Computed values

| Formula | Space group | Functional | Remark | Longitudinal sound velocity vl (polycrystalline) [km s⁻¹] | vt (polycrystal) [km s⁻¹] | ΘD (elastic) [K] |
|---|---|---|---|---|---|---|
| CsRbCdNiF6 | F-43m | PBEsol | not the ground state | 4.624 | 2.453 | 327.7 |
| intermetallic Ba2Sr6Au | Fm-3m | PET-OMat-S (machine-learned potential) | - | 2.405 | 1.304 | 115.2 |
| barium silver tin germanide Ba2Ag4Sn3Ge | Amm2 | PBEsol | - | 3.622 | 1.950 | 221.6 |
| potassium barium antimonide KBaSb | F-43m | PET-MAD-S 1.6 (machine-learned potential) | - | 3.126 | 1.770 | 162.9 |
| pyrite palladium diselenide | - | MACE-MPA-0 (machine-learned potential) | - | 3.752 | 1.856 | 226.9 |
| cobalt nickel oxide Co3Ni2O8 | C2/m | PBEsol | - | 6.911 | 3.761 | 598.9 |
| intermetallic BaSr4Ca | Amm2 | HSE06 | - | 2.805 | 1.614 | 138.8 |
| intermetallic HfCrAl4 | Pmma | PBEsol | - | 5.709 | 3.168 | 414.7 |
| Zn3Sr3SiGe2 | R32 | PBEsol | - | 4.572 | 2.765 | 316.6 |
| Sr2NF | Fd-3m | SevenNet-l3i5 (machine-learned potential) | - | 4.632 | 2.694 | 331.6 |
| TaMnCoGa | F-43m | MACE-MPA-0 (machine-learned potential) | - | 5.333 | 2.792 | 392.3 |
| Rh3Ru2OsBa3P6 | F222 | PBEsol | - | 4.887 | 2.761 | 340.6 |
| Ba4Ni4SiGe7 | Cm | PBEsol | - | 4.331 | 2.381 | 287.1 |
| intermetallic Pt2ZnAu | C2/c | PBEsol | - | 3.817 | 1.464 | 199.9 |
| Al5P2As3 | C2 | PBEsol | - | 6.462 | 3.617 | 428.8 |
| MoVSi2Ge2 | Aem2 | HSE06 | - | 7.407 | 4.565 | 626.6 |